[PBEsol] 2-atom Ta cluster on bare distorted cubic TaN(100), most stable isomer lying flat on the surface (remark: a soft, vacancy-free slab, unlike the real crystal): shortest Ta-Ta distance in the cluster = 2.50 Å, d_min(N_surf) = 1.98 Å, net atomic charge summed over the cluster, Bader method = 0.56 e, cluster net spin magnetic moment from Hirshfeld analysis = 0.0 μ_B, cluster adhesion energy referenced to the unrelaxed gas-phase cluster in its supported shape (positive means bound) = 9.04 eV
[RPBE] C impurity at the Σ5 (310)[001] symmetric tilt grain boundary in face-centered cubic Cu, 1 solute atom per 0.81 nm² (remark: only its sign in r2SCAN was checked against measurements): Rice-Wang ΔW_sep per solute, most favorable free-surface site on either side of the fracture (< 0 embrittling) = -0.02 eV